Computed values

orthorhombic ordered PbS₀.₅Se₀.₅ (100) (Pmn2₁), 4.3 Å film by MACE-MPA-0 (machine-learned potential) => surface energy 0.16 J/m^2
orthorhombic Zr₂BN (001) (Cmcm), 8.0 Å film by PET-OMat-S (machine-learned potential) => surface energy 2.35 J/m^2
tetragonal Rb₂PdH₄ (100) (I4/mmm), 15.0 Å film by r2SCAN meta-GGA => surface energy 0.24 J/m^2
orthorhombic Hf₃MnN (110) (Cmcm), 12.4 Å film by DFT (PBEsol) => surface energy 2.26 J/m^2
monoclinic Ni₃Te₂Se₄ (110) (C2/m), 3.6 Å film by DFT-LDA (remark: doubtful: it includes the strain energy of another functional's geometry) => surface energy 0.75 J/m^2
Pd5Al2 (C2/c), (001) surface, 3.6 Å film by BEEF-vdW (remark: doubtful: it includes the strain energy of another functional's geometry) => surface energy 1.48 J/m^2
orthorhombic Ga₅NAs₄ (100) (Imm2), 7.7 Å film by HSE06 hybrid DFT (remark: doubtful: it includes the strain energy of another functional's geometry) => surface energy 0.52 J/m^2
Ba2Se3 (Cmc21), (010) surface, 17.6 Å film by r2SCAN meta-GGA (remark: doubtful: it includes the strain energy of another functional's geometry) => surface energy 0.37 J/m^2
tetragonal LaRhSb₂ (101) (P4/nmm), 12.0 Å film by r2SCAN meta-GGA => surface energy 0.69 J/m^2
orthorhombic Sc₆PtCu₅ (010) (Cmmm), 20.5 Å film by WC (remark: doubtful: it includes the strain energy of another functional's geometry) => surface energy 1.64 J/m^2
tetragonal Ru₂CoCuAl₂ (101) (P4/mmm), 8.3 Å film by r2SCAN meta-GGA => surface energy 2.56 J/m^2
RbUAuSe3 (Cmcm), (110) surface, 11.9 Å film by DFT-LDA (remark: doubtful: it includes the strain energy of another functional's geometry) => surface energy 0.64 J/m^2
tetragonal Ca₄Mg (001) (P-42₁c), 11.5 Å film by DFT (PBEsol) => surface energy 0.63 J/m^2
tetragonal CaIn₂Ga₂ (100) (I4/mmm), 4.6 Å film by PET-OMat-S (machine-learned potential) => surface energy 0.48 J/m^2
trigonal RaPbTeO₆ (11-20) (P312), 11.0 Å film by GAM (remark: doubtful: it includes the strain energy of another functional's geometry) => surface energy 0.74 J/m^2
LaPt2SnP (P4/nmm), (110) surface, 8.9 Å film by r2SCAN meta-GGA => surface energy 0.97 J/m^2
orthorhombic UMoC₂ (001) (Pnma), 11.0 Å film by MACE-MPA-0 (machine-learned potential) => surface energy 2.87 J/m^2
Sr3Au2Ga4 (C2/m), (001) surface, 16.9 Å film by HSE06 hybrid DFT (remark: doubtful: it includes the strain energy of another functional's geometry) => surface energy 0.48 J/m^2
Sr2Sb2Te (I4/mmm), (101) surface, 8.3 Å film by HSE06 hybrid DFT (remark: doubtful: it includes the strain energy of another functional's geometry) => surface energy 0.34 J/m^2
tetragonal BaNiRuGe₂ (100) (I-4m2), 4.0 Å film by DFT (PBEsol) => surface energy 1.31 J/m^2
monoclinic La₂Ni (110) (C2/m), 7.0 Å film by HSE06 hybrid DFT (remark: doubtful: it includes the strain energy of another functional's geometry) => surface energy 0.75 J/m^2
epsilon-TaN (10-10) (P-62m), 16.5 Å film by PET-OMat-S (machine-learned potential) => surface energy 2.12 J/m^2
hexagonal TiNbSi (10-10) (P-62m), 17.6 Å film by r2SCAN meta-GGA => surface energy 2.56 J/m^2
orthorhombic WPd₄Au (110) (Pmmm), 4.5 Å film by EAM (force field) => surface energy 1.47 J/m^2
tetragonal SnPtO₄ (110) (I4₁md), 6.9 Å film by DFT (PBEsol) => surface energy 1.59 J/m^2
monoclinic BiSb₃Se₆ (100) (P2₁/m), 11.4 Å film by DFT (PBEsol) => surface energy 0.25 J/m^2
rhombohedral V₂Ru₃Ge₂ (11-20) (R3m), 4.1 Å film by HSE06 hybrid DFT (remark: doubtful: it includes the strain energy of another functional's geometry) => surface energy 2.29 J/m^2
orthorhombic Ag₂SnSe₂Te (010) (Cmc2₁), 7.5 Å film by r2SCAN meta-GGA => surface energy 0.14 J/m^2
EuRu2As2 (I4/mmm), (101) surface, 3.9 Å film by DFT (PBEsol) => surface energy 1.59 J/m^2
orthorhombic RbCu₂I₃ (001) (Pnma), 16.6 Å film by DFT (PBEsol) => surface energy 0.16 J/m^2
tetragonal Ni₄S (001) (P-42₁c), 5.0 Å film by DFT (PBEsol) => surface energy 1.65 J/m^2
LiPoO2Br (P21/m), (001) surface, 21.5 Å film by SG4 (remark: doubtful: it includes the strain energy of another functional's geometry) => surface energy 0.73 J/m^2